First-principles data

1. HfZrO4 (space group P21), H on O's site, site 2a at 0.43 0.14 0.37: r2SCAN with HSE06 band edges (remark: further charges may be stable) full width at half maximum of the emission band at 300 K for hole capture at charge 0 0.63 eV
2. ordered SrSe0.75S0.25 (space group P4/mmm, No. 123), Sr-site vacancy (V_Sr), 1b site (0, 0, 0.5), under growth conditions most favorable to the defect: r2SCAN+rVV10 with HSE06 band edges charge-state +2 formation energy (EF at the VB maximum) 2.21 eV, charge-state -1 formation energy (EF at the VB maximum) 3.32 eV, charge-state -2 formation energy (EF at the VB maximum) 4.28 eV
3. La3YO6 (lanthanum yttrium oxide) (space group Ia-3, No. 206), substitutional N on the O site (N_O): HSE (remark: further charges may be stable) ε(3+/2+) − Ev 1.12 eV, Ec − ε(3+/2+) 3.41 eV, ε(2+/0) − Ev 1.67 eV, Ec − ε(2+/0) 2.87 eV, ε(0/-) − Ev 2.21 eV, Ec − ε(0/-) 2.32 eV
4. Hf2(CN2)N2 (space group P-3m1, No. 164), substitutional Ni on the Hf site (Ni_Hf): r2SCAN with HSE06 band edges no. of unpaired electrons for defect charge +2 0.00, no. of unpaired electrons for defect charge +1 1, no. of unpaired electrons for defect charge 0 2, no. of unpaired electrons for defect charge -2 2, no. of unpaired electrons for defect charge -3 1, no. of unpaired electrons for defect charge -4 0.00